Computed values

compound	space group	functional	volumetric mass density [g/cc]	formation energy with respect to competing phases [meV/atom]	cohesive energy [eV per atom]
rhombohedral MoMg₃O₆	R3, #146	r2SCAN	4.20	44	5.42